First-principles data

B20 NiSi (space group P213), C substituting for Si, 1 in 16 by SG4 → density of states within about 0.4 eV of the Fermi level 0.340 states/eV per atom
TaSnTiS₆ (space group Cm), 2D sheet, layer count 2 by BEEF-vdW → density of states within about 0.2 eV of the Fermi level 0.309 states/eV per atom
Zr₃HfCN₃ (space group Pm-3m), neutral missing N atom (v_N), simulation box of 32 atoms by AM05 → density of states within about 0.4 eV of the Fermi level 0.314 states/eV per atom
3R-CuLaO₂, Na incorporated on the Cu sublattice (Na_Cu), 1-in-8 replacement by r2SCAN → substitution energy -1.12 eV
Ga₃In₄P₆As (space group R3m), Ge incorporated on the P sublattice (Ge_P) (site 1 of 6), 1-in-18 replacement by PET-OMat-S+D3(BJ) (machine-learned potential) → substitution energy 0.96 eV
GaB5P6 (space group P3m1) by HISS → density of states within about 0.4 eV of the Fermi level 0.023 states/eV per atom
Na₅HF₄ (space group C2/m) by r2SCAN → mean electron mass 0.71 m_e
zirconium disulfide (ZrS₂) (space group Fd-3m) by HSE06 → calculated smallest direct gap 1.243 eV
BiSbOS2 (space group P4/nmm) by r2SCAN+D3(BJ) → energy of formation -0.77 eV/atom
Pd₂YSi (10-10) (space group P6₃/mmc), 14.7 Å thin film by r2SCAN+D3(BJ)-ATM → work function 3.48 eV
AuNi₄Sc (space group F-43m), neutral missing Au atom (v_Au), simulation box of 24 atoms by r2SCAN → density of states within about 0.4 eV of the Fermi level 0.978 states/eV per atom
NiPt₃, (100) thin film, t ≈ 8 Å, outermost Ni atoms replaced with Co by PBEsol → work function 5.53 eV